DFT results

TlLi₂AsBr₆ in #148 by DFT (r2SCAN) → calculated energy band gap 2.67 eV
Ag₂TeBr₄I₂ in #87, in the K₂TeBr₄I₂ lattice by hybrid DFT (HSE06) → calculated energy band gap 2.10 eV
3R-tungsten disulfide in #160, ε_[11̄00] = -1.2%, uniaxial by DD-RSH-CAM → calculated energy band gap 1.63 eV; vs experiment: unstrained WS2 (3R, R3m): optical gap 2.07 eV
Cs2Bi2O5 in P1, -0.75% uniaxial strain along [100] by HSEsol → calculated energy band gap 2.37 eV
ZnHg₄S₃Se₂ in #160, in the Cd₄ZnS₃Se₂ lattice by DFT (r2SCAN) → calculated energy band gap 0.00 eV
AgSrPO₄ in #82, in the CaAgPO₄ lattice by PBE0 → calculated energy band gap 4.75 eV
Cd₅HgS₃Se₃ in #156 by hybrid DFT (HSE06) → calculated energy band gap 1.21 eV
ScCu2GaO4 in P-3m1, at 4 GPa by hybrid DFT (HSE06) → calculated energy band gap 2.65 eV
Ir10NiPt in I4/mmm by DFT (PBEsol) → calculated energy band gap 0.00 eV
Hg₂PdRb₂Cl₈ in #12, shear strain of +0.75% between the [010] and [001] directions by hybrid DFT (HSE06) → calculated energy band gap 3.37 eV
Bi₂Al₅AsSb₂ in #160 by optB88-vdW → calculated energy band gap 0.00 eV
Cu3Si in Pm-3m, on the lattice of Ni3Si by hybrid DFT (HSE06) → calculated energy band gap 0.00 eV
Sr2PbO4-type cadmium stannate, ε_[001] = +0.75%, uniaxial by AM05 → calculated energy band gap 0.49 eV
BaGaN in P4/nmm by DFT (LDA) → calculated energy band gap 0.00 eV
Zn₆SeTe₅ in #25 by r2SCAN0 → calculated energy band gap 2.92 eV
AuRh₃ in #221 by DFT (r2SCAN) → calculated energy band gap 0.00 eV
AlLuIn₂Se₄S₂ in #1 by hybrid DFT (HSE06) → calculated energy band gap 1.66 eV
half-Heusler PtHfGe, 10 GPa by ωB97X → calculated energy band gap 5.63 eV
In2Sb2Te3Se3 in Pm by HSE06+D3(BJ) → calculated energy band gap 0.42 eV
PbCaSr₂Te₄ in #10, ε_[001] = +1%, uniaxial by RS-DDH → calculated energy band gap 2.90 eV
B₂PAs in #115, -0.75% (100) biaxial strain by DFT (r2SCAN) → calculated energy band gap 1.20 eV
ordered AlAs₀.₂₅Sb₀.₇₅ in #160, in the Ga₄AsSb₃ lattice by TASK → calculated energy band gap 1.68 eV
Zr₂Hf in #191 by SOGGA → calculated energy band gap 0.00 eV; vs experiment: Zr2Hf (phase not stated): band gap 0 eV (a metal, no gap)
iodine monobromide (IBr) in #14 by DD-PBE0 → calculated energy band gap 1.95 eV